With r²SCAN ΔSCF on r²SCAN+rVV10 geometries, we obtain for a Ta atom (bonded to 5 Cl, and to O of the surface) of intact adsorbed TaCl5 on bare (100) face of MgO (surface coverage 0.71 nm⁻²) (remark: not checked against measurements; a bond of the surface opens; less sure for a transition metal in a compound) an initial-state part of the Ta 4f7/2 shift (relative to Ta bonded to 5 Cl in gaseous TaCl5) of -1.31 eV.